DFT results

crystal, system, functional, remark, initial-state indium 1s core-electron binding energy minus its mean value in the film without defects [eV], initial-state In 1s core-level shift (CLS) from the same atom's binding energy in the pristine structure [eV]
amorphous InGaZnO4, "In atom (bonded to 6 O; 3.19 Å from the defect) at interstitial H (charge +1; as a hydroxyl; nearest metals In at 2.4 Å, In at 2.6 Å, Ga at 2.9 Å, In at 3.0 Å and Ga at 3.1 Å)", r2SCAN, "not checked against measurements; a learned potential made the glass; without the cell's charged background, about 0.2 eV higher per unit of positive charge; with the core hole its sign may differ", -0.04, 0.22